Calculated properties

CuBe3AlO5 (P63mc), (11-20) surface
functional: r²SCAN
surface energy per unit area: 1.51 J/m^2

MgAuGa(112) surface (Pnma, No. 62)
functional: r²SCAN
surface energy per unit area: 0.90 J/m^2

SrYGaGeO6(11-1) surface (Pc, No. 7)
functional: r2SCAN+rVV10
surface energy per unit area: 1.55 J/m^2

Na4W5S20(001) surface (P1, No. 1)
functional: r2SCAN+rVV10
surface energy per unit area: 0.12 J/m^2

In5Bi3O(111) surface (I4/mcm, No. 140)
functional: r2SCAN+rVV10
surface energy per unit area: 0.51 J/m^2

Sr16Bi7PdPtSc7O48 (P-1), (010) surface
functional: r²SCAN
remark: may be polar
surface energy per unit area: 1.30 J/m^2

Y2RuIr3(02-21) surface (R-3m, No. 166)
functional: r²SCAN
surface energy per unit area: 2.11 J/m^2

Ca4Ga6O12(O2) (Fmm2, No. 42), (100) slab
functional: r²SCAN
surface energy per unit area: 1.44 J/m^2

HfNi3Cu2(02-21) surface (R3m, No. 160), NSP calculation
functional: r²SCAN
surface energy per unit area: 2.31 J/m^2

K14Pb17O24 (P1), (010) surface
functional: r²SCAN
remark: perhaps lowered by a distortion
surface energy per unit area: 0.44 J/m^2

BaHgTe2(100) surface (Pca21, No. 29)
functional: r2SCAN+rVV10
remark: perhaps lowered by a distortion
surface energy per unit area: 0.39 J/m^2

cubic perovskite SrNbO3(221) surface
functional: r2SCAN+rVV10
surface energy per unit area: 1.63 J/m^2